At the r2SCAN+SOC level, a neutral Cu vacancy (next to 4 Cu, 2 Ge and 6 Zn) in Cu6Zn5Ge in P2/m (24-atom cell, from the pure elements) (remark: doubtful: it includes the strain energy of another functional's geometry) shows a formation energy E_f of 0.38 eV.

According to GAM, a neutral vacant rubidium site (Va(Rb)) (site 2 of 3) in Rb3BiF6 in No. 146 (30-atom cell, from the pure elements) (remark: doubtful: it includes the strain energy of another functional's geometry) has a formation energy E_f of 4.72 eV.

According to r²SCAN, a neutral iron antisite on the tin site (Fe(Sn)) in Hf2Fe3Sn in No. 194 (36-atom cell, from the pure elements) has a formation energy E_f of 0.08 eV.

At the GGA-PBEsol level, a neutral vacant zinc site (Va(Zn)) (site 1 of 5) in Cd2Zn5S5Se2 in No. 160 (42-atom cell, from the pure elements) shows a formation energy E_f of 3.94 eV.